DFT results

formula & case & theory & remark & energy of sublimation in the static-lattice approximation [kJ/mol] & ΔH$_{sub}$(298 K) estimated as ΔE$_{static}$ − 2RT [kJ/mol] \\
\hline
sublimation Zn4(OtBu)4(Et)4(s) → Zn4(OtBu)4(Et)4(g) & ordered model of a disordered molecular solid, P$\bar{1}$ symmetry, primitive-cell Z = 2 & r²SCAN+rVV10//rev-vdW-DF2 & the same calculation in rev-vdW-DF2 missed its lab check on differences between like compounds & 146.4 & 141.5 \\